First-principles data

crystal, symmetry, system, theory, E_f [eV]
BaZn3Al2, No. 62, "V_{Zn} (q = 0) defect, at the Zn-rich extreme", r2SCAN meta-GGA, 0.6
KNa11BiNb3O16, Cm, "neutral O vacancy, O-rich", r2SCAN meta-GGA, 2.1
ScBeAlC2, No. 156, "V_{Be} (q = 0) defect, at the Be-rich extreme", r2SCAN meta-GGA, 1.9
Ca2PtAsTe, No. 194, "V_{Ca} (q = 0) defect, at the Ca-rich extreme", r2SCAN meta-GGA, 4.8
Ti4WN5, No. 87, "V_{N} (q = 0) defect, at the N-rich extreme", r2SCAN meta-GGA, 1.6
Cu2Au13, P-1, "neutral Cu vacancy, Cu-rich", r2SCAN meta-GGA, 0.5
HfMn2N, No. 129, "V_{N} (q = 0) defect, at the N-rich extreme", r2SCAN meta-GGA, 3.5
NaBiS2, P41212, "neutral Bi vacancy, Bi-rich", r2SCAN meta-GGA, 3.3